First-principles data

HSE06 predicts that Zn$_3$AsPO$_8$ (P1, no. 1) (remark: doubtful: it includes the strain energy of another functional's geometry) has an energy of mixing from Zn3P2O8 and Zn3As2O8 in the P-1 structure of 0.433 meV/atom.